compound; case; theory; remark; reaction energy (electronic) [eV]; ΔG at 200 °C with each gas at 1 bar [eV]; ΔG at 300 °C with each gas at 1 bar [eV]; ΔG at 400 °C with each gas at 1 bar [eV]
reaction Ni(Me-amd)2(g) + 2 Al(C2H5)3(g) → Ni(s) + 2 Al(Me-amd)(C2H5)2(g) + C2H4(g) + C2H6(g); Me-amd: N,N'-dimethylacetamidinate; r²SCAN+rVV10//rev-vdW-DF2; this method missed its lab check, putting depositions too far uphill; -4.01; -4.55; -4.67; -4.78
the reaction Mo((CH3)3CN)2Cl2(g) + 2 SiH(CH3)3(g) → Mo(s) + 2 SiCl(CH3)3(g) + 2 CH3C(CH2)CH3(g) + 2 H2(g) + N2(g); -; rev-vdW-DF2; this method missed its lab check, putting depositions too far uphill; 0.89; -2.24; -2.80; -3.36
reaction IrCp(CO)2(g) + 25/2 O3(g) → Ir(s) + 5 CO2(g) + 2 CO(g) + 25/2 O2(g) + 5/2 H2O(g); -; RPBE//rev-vdW-DF2; this method missed its lab check, putting depositions too far uphill; -43.18; -48.84; -50.05; -51.23
reaction CH3CH(CH3)OH(g) → 1/2 C(s) + 1/2 CO2(g) + 2 CH4(g); -; optB88-vdW//rev-vdW-DF2; not checked against measurements; -0.70; -1.75; -1.94; -2.12
reaction Ni(tmeda)Cl2(g) + 5/6 Si3H8(g) → NiSi2(s) + tmeda(g) + 1/2 SiCl4(g) + 10/3 H2(g); tmeda: tetramethylethylenediamine; r²SCAN+rVV10//rev-vdW-DF2; this method missed its lab check, putting depositions too far uphill; -1.84; -3.65; -3.97; -4.30
reaction Ru(dmbd)(CO)3(g) + 5/4 CH3CH2OH(g) → Ru(s) + 5/4 dmbd(g) + 5/4 CH3CHO(g) + 3/2 CO2(g); dmbd: 2,3-dimethylbutadiene; r²SCAN+rVV10//rev-vdW-DF2; this method missed its lab check, putting depositions too far uphill; 0.27; -0.96; -1.19; -1.42
the reaction Cu(dmap)2(g) → Cu(s) + 3 C(s) + CO2(g) + N2(g) + 6 CH4(g); dmap: 1-dimethylamino-2-propoxide; rev-vdW-DF2; this method missed its lab check, putting depositions too far uphill; -3.91; -9.41; -10.43; -11.43
reaction Co(Me-amd)2(g) → Co(s) + 2 CH3NC(CH3)NCH2(g) + H2(g); Me-amd: N,N'-dimethylacetamidinate; rev-vdW-DF2; this method missed its lab check, putting depositions too far uphill; 1.64; 0.07; -0.19; -0.45
reaction 1/2 [RhCl3]2(g) + 3/2 H2(g) → Rh(s) + 3 HCl(g); -; optB88-vdW//rev-vdW-DF2; this method missed its lab check, putting depositions too far uphill; -1.50; -2.11; -2.24; -2.36
the reaction 5/9 Al3Sc(s) + AlH(CH3)2(g) → 2/3 Al4C3(s) + 5/9 ScH2(s) + 53/18 H2(g); -; RPBE//rev-vdW-DF2; this method missed its lab check, putting depositions too far uphill; 0.39; -0.63; -0.74; -0.85
the reaction Co(iPr-dad)2(g) + 2 SiHCl3(g) → CoSi(s) + SiCl4(g) + 4 CH3CHCH2(g) + 4 HCN(g) + 2 H2(g) + 2 HCl(g); iPr-dad: 1,4-diisopropyl-1,4-diazabutadiene; RPBE//rev-vdW-DF2; this method missed its lab check, putting depositions too far uphill; 5.76; -2.90; -4.48; -6.05
reaction 3 IrSi(s) + SiH3Cl(g) → 3/4 Ir4Si5(s) + 1/4 SiCl4(g) + 3/2 H2(g); -; rev-vdW-DF2; not checked against measurements; -0.57; -0.82; -0.86; -0.91
the reaction Ir(acac)(CO)2(g) + [Al(N(CH3)2)3]2(g) → IrAl(s) + Al(N(CH3)2)2(acac)(g) + 2 HN(CH3)2(g) + 2 CH3NCH2(g) + 2 CO(g); acac: acetylacetonate; optB88-vdW//rev-vdW-DF2; this method missed its lab check, putting depositions too far uphill; 3.01; -1.28; -2.10; -2.91
reaction RhH(PF3)4(g) + 2 SiH3Cl(g) → RhSi(s) + 4 PF3(g) + SiCl2(g) + 7/2 H2(g); -; r²SCAN+rVV10//rev-vdW-DF2; this method missed its lab check, putting depositions too far uphill; 2.57; -1.46; -2.21; -2.95
reaction Co(acac)3(g) + 2 SiH2Cl2(g) → CoSi2(s) + 2 CH3CCH(g) + 3 CH2CO(g) + 3 CO(g) + 7/2 H2(g) + 4 HCl(g); acac: acetylacetonate; optB88-vdW//rev-vdW-DF2; this method missed its lab check, putting depositions too far uphill; 15.28; 4.73; 2.85; 0.97
the reaction 8 RuAl(s) + Ru3(CO)12(g) → 4 Al2O3(s) + 11 Ru(s) + 12 C(s); -; r²SCAN+rVV10//rev-vdW-DF2; this method missed its lab check, putting depositions too far uphill; -39.01; -35.20; -34.44; -33.65